Simulation summary

With rev-vdW-DF2, we obtain for H* on Al-terminated Al$_{3}$Ti(110) with C preadsorbed at a coverage of 12.1 nm⁻² (1.4 nm² cell) (remark: the surface itself rearranges; the layer rearranges into a lower form than its reference; the layer has a lower arrangement that the search missed; the search may have missed a lower arrangement of the layer; may include a further rebuilding of the surface) a shortest H–Al bond length between adsorbate and surface of 1.72 Å.
Calculations on atomic H adsorbed on Al-terminated θ-CuAl2(001) precovered with 3.8 (Cp) per nm² (1.83 nm² cell) with rev-vdW-DF2 (remark: the surface itself rearranges; the search may have missed a lower arrangement of the layer) yield a shortest H–Al bond length between adsorbate and surface of 1.72 Å.
Calculations on atomic H adsorbed on Al-terminated D023-ZrAl3(110) with rev-vdW-DF2 yield a shortest H–Al bond length between adsorbate and surface of 1.80 Å.